Computed values

PET-MAD-S 1.6 (machine-learned potential) predicts that AuPdRhZr (space group Pmmm) (uniaxial [010] strain of +1.6%, laterally clamped) has a lowest ω_opt(Γ) (< 0 if imaginary) of 107.2 1/cm.
PET-MAD-S 1.6 (machine-learned potential) predicts that Y2Cl3I3 (space group P-6) (remark: doubtful: it relaxed to a cell whose proportions differ from the given one's by over 8%) has a lowest ω_opt(Γ) (< 0 if imaginary) of 38.35 1/cm.
PBEsol predicts that CrRh4 (space group I4/m) has a lowest ω_opt(Γ) (< 0 if imaginary) of 164.4 1/cm.
PBEsol gives SnMgPbSe3 (space group Imm2) a lowest ω_opt(Γ) (< 0 if imaginary) of 12.28 1/cm.
HSE06 predicts that Nb2C (space group P-3m1) ((10-10) plane strained biaxially by +1.6%) has a lowest ω_opt(Γ) (< 0 if imaginary) of 150.1 1/cm.
PET-OMAD-S (machine-learned potential) gives GaCuZr4 (space group I422) a lowest ω_opt(Γ) (< 0 if imaginary) of 105.8 1/cm.
r2SCAN predicts that BaIn2O4 (space group Fd-3m) has a lowest ω_opt(Γ) (< 0 if imaginary) of 99.73 1/cm, a direction-averaged optical dielectric constant of 4.024, an isotropically averaged refractive index n(λ → ∞) of 2.006 and a signed birefringence (n_ε − n_ω) of 0.000.
PBEsol gives Al2AsSb (space group I-42d) (+2.4% biaxial strain in the (001) plane) a lowest ω_opt(Γ) (< 0 if imaginary) of 75.34 1/cm, an average κ_L at room temperature of 28.06 W/(m K), a lattice thermal conductivity perpendicular to the c axis at room temperature of 29.23 W/(m K), a c-axis phonon thermal conductivity κ_ph at room temperature of 25.72 W/(m K) and an average lattice thermal conductivity of the isotopically pure crystal at room temperature of 28.49 W/(m K).
PBEsol gives In3N2P (space group P3m1) (+1% uniaxial strain along [11-20]) a lowest ω_opt(Γ) (< 0 if imaginary) of 33.76 1/cm.
EAM (force field) predicts that Ag3Ti2 (space group C2/m) has a lowest ω_opt(Γ) (< 0 if imaginary) of 108.5 1/cm.
PET-OMAD-S (machine-learned potential) predicts that ZrSnNa2S4 (space group P2/m) has a lowest ω_opt(Γ) (< 0 if imaginary) of 70.35 1/cm.
Stillinger-Weber (force field) predicts that Zn7S3Te4 (space group Imm2) (shear strain of +4.5% between the [001] and [100] directions) has a lowest ω_opt(Γ) (< 0 if imaginary) of 43.97 1/cm.